bare monoclinic HfO2(-111), surface Hf atom (bonded to 6 O and H, and to C of the adsorbate; 1.5 Å below the adsorbate-free surface's top heavy atom) beside intact adsorbed ZrCp(NMe2)3, coverage 0.76 per nm² / HSE06 ΔSCF on r2SCAN+rVV10 geometries (remark: its lab check passed, but had no case like this; its calibration, in a metal, may not carry over; less sure for a transition metal in a compound) / binding energy Eb of the hafnium 4f7/2 level with respect to the vacuum level of the surface without adsorbates (calibrated to one measured line): 21.59 eV